Calculated properties

- O6SnSr2Ti in No. 87, +0.8% [100] uniaxial strain: PBEsol lowest zone-centre optic mode frequency (negative when imaginary) -57.10 cm^-1
- Si2Zr in No. 70: PBE DOS near EF (about ±0.2 eV) 0.334 states/eV per atom, G_Hill 98.44 GPa, E_VRH 236.2 GPa, ΔE relative to Cmcm 98.39 meV per atom, Poisson's ratio from the Hill-averaged bulk and shear moduli 0.200, longitudinal acoustic velocity (polycrystalline average) 7.317 km s⁻¹; vs observed: Si2Zr (Cmcm): Poisson's ratio = 0.22; Si2Zr (orthorhombic, Cmcm): Young's modulus = 234.8 GPa
- ordered Mg0.5Zn0.5Al2O4 in No. 216: PBE+D3 CBM effective mass 0.35 m0
- CoNiO4, 2D sheet, uniaxial strain εxx = -1%, x ∥ shortest lattice vector: WC E_vac − EF 7.79 eV
- GePtZr in No. 129: vdW-DF (remark: doubtful: it includes the strain energy of another functional's geometry) energy difference ΔE with respect to the F-43m ordered configuration 374.7 meV per atom
- ordered InTe0.5Se0.5 in No. 186: r2SCAN+D4 E_form -0.54 eV/atom
- YScIn2Al2N6 in P3m1, +1% uniaxial strain along [0001]: PBEsol CBM effective mass 0.51 m0
- AsAuF4 in No. 65: PBEsol (remark: doubtful) reciprocal of the direction-averaged inverse hole effective mass 0.833 m0
- In3GaTe2Se2 in F222, at 3 GPa: r2SCAN a 6.909 Å, lattice parameter b 11.10 Å, c-axis lattice parameter 11.31 Å, volumetric mass density 6.334 g/cc, average nearest-neighbor distance 2.843 Å, shortest Ga–X distance (X in the first shell) 3.341 Å
- NbO6Pb2Sc in No. 38, biaxially strained by -1% in the (100) plane: PBE volume per atom 14.2 Å^3/atom
- ordered Ba0.5Sr0.5Hf0.5Ti0.5O3 in No. 216: PBE E_form -3.24 eV/atom
- ordered Zr0.25Ti0.75Si in No. 6: RPBE E_form -0.78 eV/atom